ordered Hf<sub>0.5</sub>Ti<sub>0.5</sub>SeTe (Pm), (100)-plane biaxial strain: +1%
functional: vdW-DF-C09
mean density of states in a window of roughly ±0.2 eV centred on E<sub>F</sub>: 0.315 states/eV per atom
strain energy E<sub>s</sub>: 1.467 meV atom⁻¹
average of the two in-plane principal stresses (tension taken as positive): 1.075 GPa

YSc<sub>2</sub>Pd<sub>3</sub> (P4/mmm)
functional: r²SCAN+rVV10
mean density of states in a window of roughly ±0.2 eV centred on E<sub>F</sub>: 0.586 states/eV per atom